Calculated properties

ZrSnSe4, two-dimensional (2D) nanosheet by HSE06 hybrid DFT (remark: doubtful) -> electron affinity χ 4.31 eV
Si2AsNO (P21) by SevenNet-0 (machine-learned potential) -> elastic Debye temperature θ_D 371.1 K
InGaAsSb (P-4m2), Pb substituting for Ga, 12.5% Pb by r2SCAN meta-GGA -> calculated energy gap between occupied and unoccupied states 0.000 eV
ordered W0.6Mo0.4Ge0.4Si1.6 (C2/m), indium-on-germanium substitution, on 1 of 6 sublattice sites by DFT (PBEsol) -> substitutional energy 1.69 eV